C1 Ge1 Si4 in Cm, monoclinic by HSE06 → average volume per atom 16.7 Å³ per atom